{"formula": "hydroxylated wurtzite ZnO(0001), with 5.6 bridging OH per nm²", "case": "etch step *Zn + *OH + HCl(g) → *Zn-Cl + H2O(g) (HCl turning OH into H2O), surface area of 1.08 nm² per cell", "xc": "rev-vdW-DF2//r²SCAN+rVV10", "remark": "not checked against measurements; the polar slab has an unscreened field", "energy change of reaction, separated reactants to products after desorption [eV]": -0.97, "best-site net reaction energy including product desorption, relative to the separated reactants [eV]": -1.13, "reaction energy with products still adsorbed, relative to the separated reactants [eV]": -1.97, "energy of the desorbed gaseous product relative to its adsorbed state [eV]": 1.00}
{"formula": "the reaction Ni(EtCp)2* → Ni(EtCp)* + (EtCp)* on Si-terminated NiSi2(111)", "xc": "optB88-vdW//rev-vdW-DF2", "remark": "this method puts whole depositions too far uphill", "ΔE of reaction with adsorbates at infinite separation [eV]": -1.85}
{"formula": "bixbyite indium(III) oxide", "case": "N interstitial, minimum-energy configuration at every charge state", "xc": "r2SCAN", "remark": "the supercell may bias an open shell's anisotropy; not checked against measurements", "lowest eigenvalue of the elastic dipole tensor in charge state +1, with the Fermi level at the VBM (positive for lattice expansion) [eV]": 7.5, "intermediate principal value of the elastic dipole tensor (positive = expansive) for charge state +1, Fermi level at the VBM [eV]": 10.1, "highest principal component of the elastic dipole tensor, P_max (charge state +1, Fermi level at the valence band maximum, positive for expansion of the host) [eV]": 15.6}
{"formula": "Ni + Zn system (two neutral atoms in free space)", "case": "lowest-energy electronic solution found, vs. two non-interacting atoms", "xc": "scalar-relativistic PBE0", "remark": "not checked against measurements", "pair interaction energy at an interatomic distance of 2 Å [eV]": -0.075, "pair interaction energy at an interatomic distance of 2.2 Å [eV]": -0.583}
{"formula": "α-aluminum oxide", "case": "Zn replacing Al", "xc": "r²SCAN with HSE06 band edges + a polaron self-interaction correction", "remark": "may be too deep; the host's gap may be too narrow; this method missed its lab check", "(0/-1) charge transition level above the VBM [eV]": 2.03, "(0/-1) charge transition level below the CBM [eV]": 6.08}
{"formula": "Si₃N₄ on (111)-oriented Si", "case": "model's 2 Si atoms bonded to three Si and one H in the Si in a stack", "xc": "PBEsol on HSE06 geometries", "remark": "atoms' shifts narrowly missed their lab check; one small model of the interface; the frozen core made Si's shifts 12% too large in test molecules", "average initial-state Si 2p core-level binding energy shift with respect to the mean line position within the silicon [eV]": -0.12, "initial-state Si 2p XPS shift (minimum, referenced to the average peak position inside the Si) [eV]": -0.19, "maximum initial-state contribution to the Si 2p binding-energy shift relative to the average line in the Si interior [eV]": -0.06}
{"formula": "H₂O₂ adsorbate on non-crystalline SiO₂ with an areal density of 4.1 OH groups per nm²", "case": "molecular adsorption, coverage 0.69 nm⁻²", "xc": "HSE06-D3//r²SCAN+rVV10", "remark": "the same calculation in r2SCAN+rVV10 missed its lab check; one small patch, and a learned potential made the glass; the surface is metastable, as it has a lower form", "E_slab+ads − E_slab − E_ads,free [eV]": -0.73}
{"formula": "monoclinic HfO2", "sg": "P21/c", "case": "interstitial B, net spin 0 μB at charge +3 and 1 μB at charge +2, in a metastable form at charge +3", "xc": "HSE06", "remark": "one charge is never the lowest (negative U); from an extrapolated curve; such barriers missed their lab check, and real ones can be far lower", "height of the crossing point above the initial-state minimum in the configuration coordinate diagram, electron capture at q = +3 [eV]": 0.00, "Marcus barrier for conduction-band electron capture by the +3 charge state [eV]": 0.01}
{"formula": "hydrogen interstitial (H_i) in amorphous Ga-Zn oxide with Ga:Zn = 5:1", "case": "model 5 (174 atoms/cell)", "xc": "r²SCAN + transition-state theory", "remark": "a learned potential made the glass; the activation energy is too high, to judge by measurements", "log D (base 10, D in cm²/s) for the +1 charge state at 100 °C": -17.4, "log D (base 10, D in cm²/s) for the +1 charge state at 200 °C": -14.2, "log D (base 10, D in cm²/s) for the +1 charge state at 300 °C": -12.1, "log D (base 10, D in cm²/s) for the +1 charge state at 400 °C": -10.6}
{"formula": "cleavage of the Ge–H bond in the germanium cluster model Ge(GeH₃)₂(OH)–H by HF in aqueous solution", "case": "extra explicit H2O: 3, etchant: 1 mol/L, pathway: direct, no adduct", "xc": "B3LYP-D4/C-PCM", "remark": "this method missed its lab check; ωB97M-V's barriers for Ge and SiGe are far above those from measured etch rates", "ΔG at 25 °C from the lower to the upper of the two points defining the ωB97M-V barrier [kJ mol⁻¹]": 122.8}
{"formula": "In-Ga-Zn oxide (amorphous, 1:4:1 metal atomic ratio)", "case": "O atom (bonded to 2 In and 1 Ga; to 2 In and 2 Ga without the defect; 2.46 Å from the defect) at an O vacancy (charge +2; the missing O was bonded to 1 In and 2 Ga; nearest metals Ga at 1.7 Å, Ga at 2.1 Å, In at 2.8 Å, Zn at 3.0 Å and Ga at 3.4 Å)", "xc": "HSE06 on r²SCAN geometries", "remark": "such values missed their lab check; a learned potential made the glass", "oxygen-17 quadrupolar coupling C_Q [MHz]": 4.35}
{"formula": "BN", "sg": "F-43m", "case": "Si on N's site, charge +2, 3 unpaired electrons, no free-carrier scattering, 1e20 defects/cm³", "xc": "r²SCAN + T-matrix and Boltzmann transport", "remark": "this method missed its lab check on dopants that give free carriers; the defect's scattering is probably a little low; leaves out scattering by the defect's spin or reorientation", "lattice thermal conductivity (LTC) at T = 200 K [W/(m K)]": 798, "lattice thermal conductivity (LTC) at T = 400 K [W/(m K)]": 317, "lattice thermal conductivity (LTC) at T = 600 K [W/(m K)]": 250}